{"formula": "La2Ta2O7F2", "sg": "C2/m, No. 12", "xc": "r²SCAN shifted to the HSE06 gap", "n(0)": 1.96, "high-frequency dielectric constant": 3.84, "index of refraction n for 589 nm light": 2.00, "zero-frequency electronic birefringence Δn(0)": 0.062, "Δn(589 nm)": 0.072, "Abbe number Vd": 35}
{"formula": "LiCeClF4", "sg": "C2/m, No. 12", "xc": "r²SCAN shifted to the HSE06 gap", "n(0)": 1.74, "high-frequency dielectric constant": 3.02, "index of refraction n for 589 nm light": 1.86, "zero-frequency electronic birefringence Δn(0)": 0.285, "Δn(589 nm)": 0.447, "direct-transition absorption onset at α = 1 × 10⁴ cm⁻¹ [eV]": 2.70}
{"formula": "TlCeAgS3", "sg": "Cmcm, No. 63", "xc": "r²SCAN+rVV10 shifted to the HSE06 gap", "n(0)": 2.87, "high-frequency dielectric constant": 8.21, "index of refraction n for 589 nm light": 3.45, "zero-frequency electronic birefringence Δn(0)": 0.206, "Δn(589 nm)": 0.232, "direct-transition absorption onset at α = 1 × 10⁴ cm⁻¹ [eV]": 1.70}
{"formula": "YTaS4", "sg": "C2/c", "xc": "r²SCAN+rVV10 shifted to the HSE06 gap", "n(0)": 2.70, "high-frequency dielectric constant": 7.29, "index of refraction n for 589 nm light": 3.02, "zero-frequency electronic birefringence Δn(0)": 0.253, "Δn(589 nm)": 0.328, "direct-transition absorption onset at α = 1 × 10⁴ cm⁻¹ [eV]": 2.52}
{"formula": "C13H9CoN5O5", "sg": "C2/c", "xc": "r²SCAN+rVV10 shifted to the HSE06 gap", "n(0)": 1.78, "high-frequency dielectric constant": 3.16, "index of refraction n for 589 nm light": 1.81, "zero-frequency electronic birefringence Δn(0)": 0.389, "Δn(589 nm)": 0.419, "Abbe number Vd": 32}
{"formula": "K2Co2PdSe4", "sg": "Fmmm, No. 69", "xc": "r²SCAN shifted to the HSE06 gap", "n(0)": 2.73, "high-frequency dielectric constant": 7.44, "index of refraction n for 589 nm light": 3.50, "zero-frequency electronic birefringence Δn(0)": 0.234, "Δn(589 nm)": 1.258, "direct-transition absorption onset at α = 1 × 10⁴ cm⁻¹ [eV]": 1.79}
{"formula": "NaTlCdF6", "sg": "P4_2nm, No. 102", "xc": "r²SCAN shifted to the HSE06 gap", "n(0)": 1.53, "high-frequency dielectric constant": 2.33, "index of refraction n for 589 nm light": 1.54, "zero-frequency electronic birefringence Δn(0)": 0.031, "Δn(589 nm)": 0.032, "Abbe number Vd": 44}
{"formula": "Ba2Fe2As4O11", "sg": "I4/mcm", "xc": "r²SCAN+U shifted to the HSE06 gap", "n(0)": 1.94, "high-frequency dielectric constant": 3.76, "index of refraction n for 589 nm light": 2.00, "zero-frequency electronic birefringence Δn(0)": 0.014, "Δn(589 nm)": 0.016, "Abbe number Vd": 22}
{"formula": "AgIO3 (silver iodate)", "sg": "Pbca, No. 61", "xc": "r²SCAN+rVV10 shifted to the HSE06 gap", "n(0)": 2.12, "high-frequency dielectric constant": 4.49, "index of refraction n for 589 nm light": 2.19, "zero-frequency electronic birefringence Δn(0)": 0.094, "Δn(589 nm)": 0.104, "Abbe number Vd": 23}
{"formula": "Zn2Sc2O5", "sg": "R3m", "xc": "r²SCAN shifted to the HSE06 gap", "n(0)": 1.94, "high-frequency dielectric constant": 3.76, "index of refraction n for 589 nm light": 1.98, "zero-frequency electronic birefringence Δn(0)": 0.046, "Δn(589 nm)": 0.048, "Abbe number Vd": 33}
{"formula": "Ba8AgAs5", "sg": "I-4, No. 82", "xc": "r²SCAN+rVV10 shifted to the HSE06 gap", "n(0)": 3.14, "high-frequency dielectric constant": 9.84, "index of refraction n for 589 nm light": 3.67, "zero-frequency electronic birefringence Δn(0)": 0.208, "Δn(589 nm)": 0.373, "direct-transition absorption onset at α = 1 × 10⁴ cm⁻¹ [eV]": 1.52}
{"formula": "Zn2PaPuO8", "sg": "Cmmm, No. 65", "xc": "r²SCAN shifted to the HSE06 gap", "n(0)": 2.33, "high-frequency dielectric constant": 5.43, "index of refraction n for 589 nm light": 2.55, "zero-frequency electronic birefringence Δn(0)": 0.308, "Δn(589 nm)": 0.443, "direct-transition absorption onset at α = 1 × 10⁴ cm⁻¹ [eV]": 2.34}
{"formula": "Cs2GeTeS2", "sg": "C2/m, No. 12", "xc": "r²SCAN+rVV10 shifted to the HSE06 gap", "n(0)": 2.08, "high-frequency dielectric constant": 4.33, "index of refraction n for 589 nm light": 2.20, "zero-frequency electronic birefringence Δn(0)": 0.260, "Δn(589 nm)": 0.362, "direct-transition absorption onset at α = 1 × 10⁴ cm⁻¹ [eV]": 2.86}
{"formula": "Ca2NI", "sg": "P6_3/mmc, No. 194", "xc": "r²SCAN shifted to the HSE06 gap", "n(0)": 2.23, "high-frequency dielectric constant": 4.99, "index of refraction n for 589 nm light": 2.35, "zero-frequency electronic birefringence Δn(0)": 0.063, "Δn(589 nm)": 0.079, "Abbe number Vd": 14}
{"formula": "BaPdCl6", "sg": "C2/c, No. 15", "xc": "r²SCAN+rVV10 shifted to the HSE06 gap", "n(0)": 2.19, "high-frequency dielectric constant": 4.78, "index of refraction n for 589 nm light": 2.47, "zero-frequency electronic birefringence Δn(0)": 0.084, "Δn(589 nm)": 0.232, "direct-transition absorption onset at α = 1 × 10⁴ cm⁻¹ [eV]": 2.49}
{"formula": "AuGeTeO6", "sg": "C2/c, No. 15", "xc": "r²SCAN shifted to the HSE06 gap", "n(0)": 2.30, "high-frequency dielectric constant": 5.28, "index of refraction n for 589 nm light": 2.96, "zero-frequency electronic birefringence Δn(0)": 0.550, "Δn(589 nm)": 1.721, "direct-transition absorption onset at α = 1 × 10⁴ cm⁻¹ [eV]": 2.24}
{"formula": "Cs2YbFe(CN)6", "sg": "Fm-3m, No. 225", "xc": "r²SCAN shifted to the HSE06 gap", "n(0)": 1.81, "high-frequency dielectric constant": 3.27, "index of refraction n for 589 nm light": 1.94, "direct-transition absorption onset at α = 1 × 10⁴ cm⁻¹ [eV]": 2.60, "theoretical optical absorption onset relative to Eg [eV]": 0.03, "direct-transition absorption onset at α = 10 × 10⁴ cm⁻¹ [eV]": 2.69}
{"formula": "Ca2FeNpO6", "sg": "P-1, No. 2", "xc": "r²SCAN+U shifted to the HSE06 gap", "n(0)": 2.20, "high-frequency dielectric constant": 4.85, "index of refraction n for 589 nm light": 2.40, "zero-frequency electronic birefringence Δn(0)": 0.089, "Δn(589 nm)": 0.209, "direct-transition absorption onset at α = 1 × 10⁴ cm⁻¹ [eV]": 2.25}
{"formula": "Tl3PbCd2F9", "sg": "P-3m1, No. 164", "xc": "r²SCAN shifted to the HSE06 gap", "n(0)": 1.77, "high-frequency dielectric constant": 3.12, "index of refraction n for 589 nm light": 1.80, "zero-frequency electronic birefringence Δn(0)": 0.006, "Δn(589 nm)": 0.005, "Abbe number Vd": 30}
{"formula": "HgF2 (mercury(II) fluoride)", "sg": "Fm-3m, No. 225", "xc": "r²SCAN shifted to the HSE06 gap", "n(0)": 1.77, "high-frequency dielectric constant": 3.13, "index of refraction n for 589 nm light": 1.81, "Abbe number Vd": 26, "direct-transition absorption onset at α = 1 × 10⁴ cm⁻¹ [eV]": 3.46, "theoretical optical absorption onset relative to Eg [eV]": 0.56}
{"formula": "KTlHgS2", "sg": "P2/c, No. 13", "xc": "r²SCAN+rVV10 shifted to the HSE06 gap", "n(0)": 2.39, "high-frequency dielectric constant": 5.70, "index of refraction n for 589 nm light": 2.63, "zero-frequency electronic birefringence Δn(0)": 0.184, "Δn(589 nm)": 0.202, "direct-transition absorption onset at α = 1 × 10⁴ cm⁻¹ [eV]": 2.52}
{"formula": "hexagonal rubidium magnesium fluoride", "xc": "r²SCAN shifted to the HSE06 gap", "n(0)": 1.44, "high-frequency dielectric constant": 2.07, "index of refraction n for 589 nm light": 1.44, "zero-frequency electronic birefringence Δn(0)": 0.001, "Δn(589 nm)": 0.001, "Abbe number Vd": 120}
{"formula": "CoNb2(P2O7)3", "sg": "P2_1/c, No. 14", "xc": "r²SCAN+U shifted to the HSE06 gap", "n(0)": 1.80, "high-frequency dielectric constant": 3.23, "index of refraction n for 589 nm light": 1.86, "zero-frequency electronic birefringence Δn(0)": 0.059, "Δn(589 nm)": 0.084, "direct-transition absorption onset at α = 1 × 10⁴ cm⁻¹ [eV]": 2.54}
{"formula": "Y3NS3", "sg": "P2_1/c, No. 14", "xc": "r²SCAN shifted to the HSE06 gap", "n(0)": 2.38, "high-frequency dielectric constant": 5.67, "index of refraction n for 589 nm light": 2.51, "zero-frequency electronic birefringence Δn(0)": 0.034, "Δn(589 nm)": 0.043, "Abbe number Vd": 14}